DFT results

- reaction Rh(cod)(Cp)* → Rh(cyclo[CCH2CH2CHCHCH2CH2CH])(Cp)* + H* on Rh(211) precovered with 11.2 H per nm², 1.78 nm² cell, cod: 1,5-cyclooctadiene: harmonic transition-state theory on rev-vdW-DF2 (remark: this method missed its lab check on clean surfaces' barriers; an adsorbate's ring lies on the surface, and has nearly left its metal; the barrier may be too high, as the path starts above the reactants' lowest state; may be too fast, as any rise to the separated fragments isn't counted) base-10 logarithm of the forward reaction rate constant in s⁻¹ at 200 °C 3.5, base-10 logarithm of the forward reaction rate constant in s⁻¹ at 300 °C 5.0, base-10 logarithm of the forward reaction rate constant in s⁻¹ at 400 °C 6.1
- the reaction CCCH(O)O* → CCCHO* + O* on Ir(100): harmonic transition-state theory on RPBE//rev-vdW-DF2 base-10 logarithm of the forward reaction rate constant in s⁻¹ at 200 °C 13.0, base-10 logarithm of the forward reaction rate constant in s⁻¹ at 300 °C 13.1, base-10 logarithm of the forward reaction rate constant in s⁻¹ at 400 °C 13.1, log10 of the reverse rate constant in s⁻¹ at 300 °C, per site at unit coverages 4.6
- reaction Ru(PhEt)(chd)* → Ru(chd)* + PhEt* on Ru(10-15) precovered with 1.2 PhEt per nm², 1.69 nm² cell, PhEt: ethylbenzene, chd: 1,3-cyclohexadiene: harmonic transition-state theory on rev-vdW-DF2 (remark: this method missed its lab check on clean surfaces' barriers; an adsorbate's ring lies on the surface, and has nearly left its metal; the saddle has no imaginary mode on a rigid slab; may be too fast, as any rise to the separated fragments isn't counted) base-10 logarithm of the forward reaction rate constant in s⁻¹ at 200 °C 7.2, base-10 logarithm of the forward reaction rate constant in s⁻¹ at 300 °C 8.2, base-10 logarithm of the forward reaction rate constant in s⁻¹ at 400 °C 9.0
- reaction Al(acac)Cl2* → Al(acac)Cl* + Cl* on Al-terminated NiAl(100), acac: acetylacetonate: harmonic transition-state theory on RPBE//rev-vdW-DF2 (remark: an adsorbate has partly split) base-10 logarithm of the forward reaction rate constant in s⁻¹ at 200 °C 11.9, base-10 logarithm of the forward reaction rate constant in s⁻¹ at 300 °C 12.0, base-10 logarithm of the forward reaction rate constant in s⁻¹ at 400 °C 12.0
- reaction TaH(NH3)Cp2* → Ta(NH3)Cp2* + H* on N-terminated ε-TaN(10-11): harmonic transition-state theory on r2SCAN+rVV10//rev-vdW-DF2 (remark: the same calculation in rev-vdW-DF2 missed its lab check on barriers; an adsorbate's ring lies on the surface, and has nearly left its metal; the barrier may be far too high, as the path may not begin at the reactant's lowest pose) base-10 logarithm of the forward reaction rate constant in s⁻¹ at 200 °C 7.4, base-10 logarithm of the forward reaction rate constant in s⁻¹ at 300 °C 8.2, base-10 logarithm of the forward reaction rate constant in s⁻¹ at 400 °C 8.8
- bond-breaking step CH3CH(CH3)OH* → CH3C(CH3)OH* + H* on fluorine-precovered molybdenum (110), 10.7 F nm⁻², simulation cell of 1.12 nm² in the surface plane: harmonic transition-state theory on optB88-vdW//rev-vdW-DF2 (remark: the same calculation in rev-vdW-DF2 missed its lab check on clean surfaces' barriers; the layer has a lower arrangement that the search missed; the barrier may be too high, as the path starts above the reactants' lowest state; the barrier may be too low, as DFT didn't follow the whole path; may be too fast, as any rise to the separated fragments isn't counted) base-10 logarithm of the forward reaction rate constant in s⁻¹ at 200 °C -2.5, base-10 logarithm of the forward reaction rate constant in s⁻¹ at 300 °C 0.2, base-10 logarithm of the forward reaction rate constant in s⁻¹ at 400 °C 2.2
- the reaction Ni(tmeda)Cl2* + SiCl3* → Ni(tmeda)Cl* + SiCl4* on Ni/Si-terminated NiSi(010) (axes b < a < c), tmeda: tetramethylethylenediamine: harmonic transition-state theory on optB88-vdW//rev-vdW-DF2 (remark: the same calculation in rev-vdW-DF2 missed its lab check on barriers) base-10 logarithm of the per-site forward rate constant in s⁻¹ at 200 °C and unit coverages -3.4, base-10 logarithm of the per-site forward rate constant in s⁻¹ at 300 °C and unit coverages -0.6, base-10 logarithm of the per-site forward rate constant in s⁻¹ at 400 °C and unit coverages 1.4, log10 of the reverse rate constant in s⁻¹ at 300 °C, per site at unit coverages 3.2
- the reaction Al(CH3CH(CH2)CH3)3* → Al(CH3CH(CH2)CH3)2* + CH3CH(CH2)CH3* on Al-terminated RuAl(100) precovered with 1.2 dmbd per nm², 1.61 nm² cell, dmbd: 2,3-dimethylbutadiene: harmonic transition-state theory on rev-vdW-DF2 (remark: this method missed its lab check on clean surfaces' barriers; may be too fast, as any rise to the separated fragments isn't counted) base-10 logarithm of the forward reaction rate constant in s⁻¹ at 200 °C -1.1, base-10 logarithm of the forward reaction rate constant in s⁻¹ at 300 °C 1.0, base-10 logarithm of the forward reaction rate constant in s⁻¹ at 400 °C 2.5
- reaction Ti(N(CH3)2)2(Cp)* → Ti(N(CH3)2)2* + (Cp)* on Si/Ti-terminated C54-TiSi2(131) (axes a < b < c): harmonic transition-state theory on rev-vdW-DF2 (remark: this method missed its lab check on barriers) base-10 logarithm of the forward reaction rate constant in s⁻¹ at 200 °C -5.4, base-10 logarithm of the forward reaction rate constant in s⁻¹ at 300 °C -2.1, base-10 logarithm of the forward reaction rate constant in s⁻¹ at 400 °C 0.3, log10 of the reverse rate constant in s⁻¹ at 300 °C, per site at unit coverages -10.6